Within HSE06, AgBa2AsTe (#194) is found to have a computed VBM–CBM gap of 1.17 eV.